| Crystal | Symmetry | Case | Functional | Remark | Result |
|---|---|---|---|---|---|
| Ag2La3In | P4/mmm | - | LDA | doubtful: the average over energy may be far from the value at the Fermi level itself, and can even change the other way | density of states within about 0.2 eV of the Fermi level 1.097 states/eV per atom |
| Sr4CoAu | P4/mmm | - | PBEsol | - | bulk modulus 27 GPa |
| YGaN2 | R3m | - | rev-vdW-DF2 | - | mean electron effective mass 0.17 electron masses |
| ScInTe2 | R-3m | - | r2SCAN | - | elastic Debye temperature 212.4 K |
| Ba2LuPO6 | Fm-3m | - | TASK | doubtful | hole mass (harmonic mean over directions) 1.915 m_e |
| vanadium(IV) telluride | P-6m2 | -1% (0001) biaxial strain | SOGGA | - | net magnetic moment 0.3 μB per atom |
| CuSnSb2 | Cmmm | - | HSE06 | - | bulk modulus 63 GPa |
| SrCuSn3 | I4mm | - | vdW-DF-C09 | - | volume 26 Å³ per atom |